quartz (SiO$_{2}$) in P3$_{2}$21, C–O defect pair (C$_\text{Si}$–O$_\text{i}$), charge -1, spin 1/2, about C1 symmetry, nucleus: O with 1 Si at 1.64 Å, part of the defect and with the most spin by HSE (remark: this charge is never the stable one) => integrated p spin density inside the atomic PAW sphere 0.679 electrons